[r²SCAN] Ta2NbAlB8 in P6/mmm: formation energy = -0.54 eV/atom
[r²SCAN] CeAg2In in Fm-3m: formation energy = -0.36 eV/atom